Computed values

F atom elimination from IrHF2 upon gas-phase electron capture to leave the IrHF⁻ anion / CCSD(T)//ωB97X-D3(BJ) (remark: not checked against measurements) / thermochemical threshold energy at 0 K: 2.12 eV